{"compound": "B3 AlAs", "system": "defect pair of an Al monovacancy and Zn substituting for Al, in the most stable geometry along its diffusion pathway", "method": "r²SCAN", "remark": "the pair may not be bound; a rival form or path lies close; an unsure charge correction; not checked against measurements", "trace of the relaxation volume tensor for q = -4, E_F at the VBM [Å³]": -5.8, "relaxation volume for q = -4, E_F at the CBM [Å³]": 6.8}
{"compound": "orthorhombic TiSi", "space_group": "Pnma, No. 62", "system": "defect pair of a Ti monovacancy and a H interstitial defect", "method": "r²SCAN", "defect relaxation volume (192-site supercell) [Å³]": -1.2, "nearest defect atom–Ti distance [Å]": 1.94, "distance from the H defect atom to the center of the vacant site [Å]": 1.97, "Bader charge on the H point-defect atom [e]": -0.48}
{"compound": "diamond-cubic Ge", "space_group": "Fd-3m, No. 227", "system": "defect pair of substitutional As and substitutional As, ground-state configuration in each charge state", "method": "r²SCAN", "remark": "the pair may not be bound", "trace of the relaxation volume tensor for q = +2, E_F at the VBM [Å³]": 7.4, "relaxation volume for q = +2, E_F at the CBM [Å³]": 22.3, "formation energy shift per percent of tensile biaxial (001) strain, q = +2, at E_F = E_V [meV/%]": -43, "dE_f/dε (uniaxial stress ∥ [110], tensile ε > 0, q = +2, E_F = E_VBM) [meV/%]": -21}
{"compound": "cubic GaSb", "system": "defect pair of Te substituting for Sb and a Ga antisite on the Sb site, ground-state configuration in each charge state", "method": "r²SCAN", "remark": "not checked against measurements", "trace of the relaxation volume tensor for q = -1, E_F at the VBM [Å³]": -5.6, "relaxation volume for q = -1, E_F at the CBM [Å³]": -28.2, "(dE_f/dε_∥)_min over orientations, (001) biaxial strain, tension positive, q = -1, E_F = E_VBM [meV/%]": 20, "(dE_f/dε_∥)_max over orientations, (001) biaxial strain, tension positive, q = -1, E_F = E_VBM [meV/%]": 25, "minimum ∂E_form/∂ε over orientations, uniaxial tension along [110] with lateral relaxation, charge state -1, Fermi level at E_v [meV/%]": 8, "upper limit over orientations of the formation energy vs. tensile strain slope, uniaxial stress along [110], charge -1, Fermi energy at the valence band edge [meV/%]": 12}
{"compound": "rutile SnO2", "system": "Ag interstitial defect, in the most stable geometry along its diffusion pathway", "method": "PBEsol", "remark": "not checked against measurements", "trace of the relaxation volume tensor for q = +1, E_F at the VBM [Å³]": 13.0, "relaxation volume for q = +1, E_F at the CBM [Å³]": 21.6}
{"compound": "w-AlN", "system": "defect pair of Ca substituting for Al and B substituting for Al, ground-state configuration in each charge state", "method": "DD-r2SCAN", "remark": "not checked against measurements", "trace of the relaxation volume tensor for q = +1, E_F at the VBM [Å³]": 8.4, "relaxation volume for q = +1, E_F at the CBM [Å³]": 15.4, "formation energy shift per percent of tensile biaxial (001) strain, q = +1, at E_F = E_V [meV/%]": -132, "minimum ∂E_form/∂ε over orientations, uniaxial tension along [100] with lateral relaxation, charge state +1, Fermi level at E_v [meV/%]": -92, "upper limit over orientations of the formation energy vs. tensile strain slope, uniaxial stress along [100], charge +1, Fermi energy at the valence band edge [meV/%]": 41}
{"compound": "zinc-blende ZnS", "space_group": "F-43m", "system": "Ag on Zn's site next to interstitial H, in its lowest form at each charge", "method": "r²SCAN", "remark": "not checked against measurements", "trace of the relaxation volume tensor for q = +1, E_F at the VBM [Å³]": 16.8, "relaxation volume for q = +1, E_F at the CBM [Å³]": 26.2, "(dE_f/dε_∥)_min over orientations, (001) biaxial strain, tension positive, q = +1, E_F = E_VBM [meV/%]": -92, "(dE_f/dε_∥)_max over orientations, (001) biaxial strain, tension positive, q = +1, E_F = E_VBM [meV/%]": -54, "minimum ∂E_form/∂ε over orientations, uniaxial tension along [110] with lateral relaxation, charge state +1, Fermi level at E_v [meV/%]": -62, "upper limit over orientations of the formation energy vs. tensile strain slope, uniaxial stress along [110], charge +1, Fermi energy at the valence band edge [meV/%]": -13}
{"compound": "cubic NiSi2", "space_group": "Fm-3m, No. 225", "system": "diffusion of interstitial H, H surrounded by 2 Si and 2 Ni at the rate-determining saddle point for three-dimensional diffusion", "method": "r²SCAN", "remark": "rough, from a coarse k-mesh", "relaxation volume ΔV_rel [Å³]": 7.7}
{"compound": "alpha-quartz GeO2", "space_group": "P3121, No. 152", "system": "defect pair of an O monovacancy and Hf substituting for Ge, ground-state configuration in each charge state", "method": "r²SCAN", "remark": "not checked against measurements", "trace of the relaxation volume tensor for q = +2, E_F at the VBM [Å³]": 7.1, "relaxation volume for q = +2, E_F at the CBM [Å³]": 20.4, "formation energy shift per percent of tensile biaxial (001) strain, q = +2, at E_F = E_V [meV/%]": 17, "minimum ∂E_form/∂ε over orientations, uniaxial tension along [100] with lateral relaxation, charge state +2, Fermi level at E_v [meV/%]": 1, "upper limit over orientations of the formation energy vs. tensile strain slope, uniaxial stress along [100], charge +2, Fermi energy at the valence band edge [meV/%]": 13}
{"compound": "bixbyite Y2O3", "system": "defect pair of Zr substituting for Y and Zr substituting for Y, ground-state configuration in each charge state", "method": "DD-r2SCAN", "remark": "not checked against measurements", "relaxation volume of the defect with charge 0 [Å³]": -9.6, "biaxial strain coefficient of the defect formation energy ((001) plane, tensile positive), lowest value over all orientations, charge state 0 [meV/%]": 81, "maximum dE_f/dε over defect orientations for biaxial tensile strain in the (001) plane, charge state 0 [meV/%]": 114, "minimum ∂E_form/∂ε over orientations, uniaxial tension along [110] with lateral relaxation, charge state 0 [meV/%]": 7, "strain sensitivity of the defect formation energy under [110] uniaxial tensile stress, signed maximum over orientations (q = 0) [meV/%]": 66}
{"compound": "cubic AuAl2", "space_group": "Fm-3m, No. 225", "system": "P bound to the Au vacancy, P coordinated by 8 Al", "method": "r²SCAN", "remark": "rough, from a coarse k-mesh", "relaxation volume ΔV_rel [Å³]": -5.3}
{"compound": "HfZrO4", "space_group": "Pc", "system": "Ga on Hf's site next to W on Hf's site, an ordered alloy, in its lowest form at each charge", "method": "r²SCAN", "remark": "not checked against measurements", "trace of the relaxation volume tensor for q = -1, E_F at the VBM [Å³]": -2.9, "relaxation volume for q = -1, E_F at the CBM [Å³]": -5.0}
{"compound": "baddeleyite (ZrO2)", "system": "defect pair of Nb substituting for Zr and Ge substituting for Zr, ground-state configuration in each charge state", "method": "HSE06", "remark": "not checked against measurements", "trace of the relaxation volume tensor for q = +1, E_F at the VBM [Å³]": -7.6, "relaxation volume for q = +1, E_F at the CBM [Å³]": -8.2, "formation energy shift per percent of tensile biaxial (001) strain, q = +1, at E_F = E_V [meV/%]": 313, "dE_f/dε (uniaxial stress ∥ [100], tensile ε > 0, q = +1, E_F = E_VBM) [meV/%]": 103}
{"compound": "cubic ZrN", "space_group": "Fm-3m, No. 225", "system": "B bound to the N vacancy, B coordinated by 6 Zr", "method": "r²SCAN", "remark": "rough, from a coarse k-mesh", "relaxation volume ΔV_rel [Å³]": 4.9}
{"compound": "C", "space_group": "Fd-3m", "system": "Be on C's site next to a vacancy of C, in its lowest form at each charge", "method": "r²SCAN", "trace of the relaxation volume tensor for q = -1, E_F at the VBM [Å³]": 0.8, "relaxation volume for q = -1, E_F at the CBM [Å³]": 0.0, "(dE_f/dε_∥)_min over orientations, (001) biaxial strain, tension positive, q = -1, E_F = E_VBM [meV/%]": -53, "(dE_f/dε_∥)_max over orientations, (001) biaxial strain, tension positive, q = -1, E_F = E_VBM [meV/%]": -20, "minimum ∂E_form/∂ε over orientations, uniaxial tension along [110] with lateral relaxation, charge state -1, Fermi level at E_v [meV/%]": -139, "upper limit over orientations of the formation energy vs. tensile strain slope, uniaxial stress along [110], charge -1, Fermi energy at the valence band edge [meV/%]": 87}
{"compound": "cubic In2O3", "system": "defect pair of an In monovacancy and Mg substituting for In, ground-state configuration in each charge state", "method": "r²SCAN", "remark": "not checked against measurements", "trace of the relaxation volume tensor for q = -1, E_F at the VBM [Å³]": -2.8, "relaxation volume for q = -1, E_F at the CBM [Å³]": -8.2}